Computed values

Q: What does DFT-r2SCAN give for B1 tantalum carbide (+0.5% equibiaxial strain in (001))?
A: The phonon-limited resistivity at 300 K is 21.1 μΩ cm.
Experiment gives unstrained TaC (fcc, Fm-3m) a resistivity of 30 μΩ cm (293 K).

Task: estimate the DFT-HSE06 result for tetragonal PbTiO3 [P4mm] (+1.6% biaxial strain in the (001) plane).
Answer: calculated smallest direct gap 3.242 eV